mBEEF run on PtSeTe (C2/m), (010) surface, 6.0 Å film finished: computed energy band gap = 0.00 eV
LDA run on tricalcium aluminate (#139), (101) surface plane, 10.8 Å thick finished: VBM depth below vacuum = 5.16 eV
SevenNet-0 (machine-learned potential) run on Tl3CdBi (#11) (remark: doubtful: it relaxed to a cell whose proportions differ from the given one's by over 8%) finished: cell volume per atom = 30.7 Å^3/atom
HSE06 run on Ta3NbW2Ru2 (#25), neutral point defect Ru_W, 32-atom supercell (remark: doubtful: the average over energy may be far from the value at the Fermi level itself, and can even change the other way) finished: electronic density of states near the Fermi level (within about 0.4 eV) = 0.321 states/eV per atom
r2SCAN run on Sr9In3O2 (#147), point defect Ga_In (site 1 of 2), substitution level 1/9 finished: electronic density of states near the Fermi level (within about 0.4 eV) = 0.781 states/eV per atom
HSE06 run on ScRhCuSi2 (#119) finished: electronic density of states near the Fermi level (within about 0.2 eV) = 0.494 states/eV per atom
r2SCAN+rVV10 run on Hf2NbPd9 (P4/mmm), Mo substituting for Hf, 1 in 4 finished: electronic density of states near the Fermi level (within about 0.4 eV) = 0.446 states/eV per atom, spin polarization ratio near the Fermi energy = 47.09 %, net μ_spin per cell = 4.655 μ_B, largest local spin magnetic moment μ_spin = 2.558 μ_B
r2SCAN run on Si5CGe4 (#8), (010) surface plane, 7.5 Å thick finished: VBM depth below vacuum = 4.58 eV
LDA run on cesium peroxide (#64), (110) surface plane, 15.9 Å thick finished: VBM depth below vacuum = 2.17 eV
AM05 run on Hf6ZrTiN2 (#225) finished: cell volume per atom = 17.5 Å^3/atom
PBEsol run on MgGaAs (#5), (100) surface plane, 3.7 Å thick finished: CBM depth below vacuum = 4.27 eV
PBEsol run on CaMnF6 (R-3), neutral Mn-on-Ca antisite, 32-atom cell finished: average outward relaxation of the first-neighbor shell around the defect = -0.291 Å, maximum change in position of a host atom = 0.506 Å
SevenNet-l3i5 (machine-learned potential) run on Pd7Ge (#225), neutral point defect V_Pd (next to 12 Pd), 32-site supercell, μ_Pd at the Pd-rich limit finished: formation enthalpy = 0.92 eV
HSE06 run on Pb3SnS4 (#38), point defect Br_S (next to 3 Pb and 2 Sn), substitution level 1/12 finished: computed maximum gap around the Fermi energy = 1.235 eV, computed HOMO-LUMO energy gap ΔEHL = 0.000 eV
HSE06 run on HfZrBi (#107), (110) surface plane, 13.2 Å thick finished: electronic density of states near the Fermi level (within about 0.2 eV) = 0.684 states/eV per atom
PBEsol run on Li2NiIn (#216), (110) surface plane, 8.7 Å thick finished: surface formation energy = 1.04 J/m2
r2SCAN run on Mg6In2N (#225), (111) surface plane, 5.1 Å thick (remark: doubtful) finished: electronic density of states near the Fermi level (within about 0.2 eV) = 0.481 states/eV per atom
PBEsol run on BaSr2CaSb2O (I4mm), (100) surface, 4.9 Å film finished: CBM depth below vacuum = 1.75 eV
HSE06 run on Pb3Sn2Se2Te3 (R3m), (11-20) surface, 6.6 Å film finished: computed energy band gap = 0.89 eV
HISS run on Hg3ZnTe4 (#160), (11-20) surface plane, 4.5 Å thick finished: CBM depth below vacuum = 3.36 eV
r2SCAN+rVV10 run on Pb3SeTe2 (#15), (010) surface plane, 20.2 Å thick finished: VBM depth below vacuum = 4.81 eV
PBEsol run on Au5Sn (#155), point defect Nb_Au (next to 10 Au and 2 Sn), substitution level 1/20 finished: electronic density of states near the Fermi level (within about 0.4 eV) = 0.377 states/eV per atom
r2SCAN+rVV10 run on TaCo (P63/mmc), (10-10) surface, 12.9 Å film finished: surface formation energy = 3.44 J/m2
HSE06 run on CdHgSSe (#31), neutral point defect S_Se, 32-atom supercell, referenced to the pure elements finished: formation enthalpy = 0.00 eV